## MgHg4STe4 (I-4m2)
MACE-MPA-0 (machine-learned potential) results
lowest optical phonon at the zone centre (negative if imaginary): 20.85 cm⁻¹